First-principles data

Within HSE06, TaSbRh₆ (space group P4/mmm) (-1.2% strain applied along the [110] axis) is found to have a calculated bandgap of 0.0 eV.
SnC (space group Imm2) was studied in HSE06, where its calculated bandgap equals 0.0 eV.
SrLi₂O₂ (space group I4₁/amd) was studied in GW (G0W0@PBEsol), where its calculated bandgap equals 4.7 eV.
TaVSi₂As₂ (space group P4mm) (biaxially strained by +1.2% in the (110) plane) was studied in PBEsol, where its calculated bandgap equals 0.0 eV.
Within HSE06, Mg₆SSeTe₄ (space group P3m1) (+3.38% shear deformation between [0001] and [112̄0]) is found to have a calculated bandgap of 2.6 eV.
Within DD-r2SCANH, Cd₂AsN₃ (space group Cmc2₁) is found to have a calculated bandgap of 1.7 eV.
Measurements on Ga0.5In0.5As (alloy, F-43m) find a band gap of 0.72 eV (polycrystal, 300 K, direct, n = 5e16 to 2.5e18 cm-3, photoconductivity). Within HSE06, InGaAs₂ (space group Pmm2) is found to have a calculated bandgap of 0.0 eV.
Within r²SCAN, mawsonite Cu₆Fe₂SnS₈ (under biaxial strain of +3% in the (001) plane, other dimensions fixed) (remark: not the ground state) is found to have a calculated bandgap of 0.0 eV.
Within r²SCAN, La2FeCoO6 (space group R-3) (-2.25% uniaxial strain along [0001]) is found to have a calculated bandgap of 1.1 eV.
Experimentally, unstrained CdS (wurtzite, zincblende) has a band gap of 2.42 eV (300 K, direct). cadmium monosulfide (space group I4̄m2) (at the lattice parameters of MnS) was studied in HSE06, where its calculated bandgap equals 2.4 eV.
SnSi₃O₆ (space group R3) (R3 ordering, 54% unlike pairs) was studied in DD-r2SCANH, where its calculated bandgap equals 2.3 eV.
CaAg₂Ge₂ (space group I4/mmm) was studied in r²SCAN, where its calculated bandgap equals 0.0 eV.
Experimentally, AgGaSe2 (I-42d) has a band gap of 1.83 eV (direct). Within HSE06, chalcopyrite AgGaSe2 (space group I-42d) is found to have a calculated bandgap of 1.5 eV.
Within HSEsol, WCr10 (space group C2/m) (+1% biaxial strain in the (010) plane) is found to have a calculated bandgap of 0.0 eV.
Nb₃TeI₇ (space group P3m1) (+0.8% strain applied along the [112̄0] axis) was studied in r2SCANh, where its calculated bandgap equals 1.2 eV.
As measured, unstrained SiO2 (phase not stated) has a band gap of 9.0 eV (300 K). beta-quartz silicon(IV) oxide (+1.2% strain applied along the [0001] axis) was studied in M05-2X, where its calculated bandgap equals 10.7 eV.
MgCd₄SSe₄ (space group R3m) was studied in vdW-DF-C09, where its calculated bandgap equals 0.9 eV.
IrCo6Ni5 (space group Cmmm) was studied in HSE06, where its calculated bandgap equals 0.0 eV.
Within PBEsol, NaSrSb (space group P6₃/mmc) (+1% uniaxial deformation along [11̄00], cell otherwise fixed) is found to have a calculated bandgap of 0.0 eV.
Within r²SCAN, La₁₂PdAuIn₄ (space group P6̄2m) is found to have a calculated bandgap of 0.0 eV.
Within HISS, PoCl2 (space group P4/mmm) (started as P4/mmm) is found to have a calculated bandgap of 0.0 eV.
CsBe₄As₃ (space group P4/mmm) was studied in PBEsol+D3, where its calculated bandgap equals 0.4 eV.
Experimentally, unstrained PbO2 (β, P42/mnm) has an optical gap of 1.7 eV. pyrite-type plumbic oxide (space group Pa3̄) (+1.5% strain applied along the [001] axis) was studied in optB86b-vdW, where its calculated bandgap equals 0.0 eV.
Within HSE06, Rb₂CaCl₂Br₂ (space group I4/mmm) is found to have a calculated bandgap of 5.8 eV.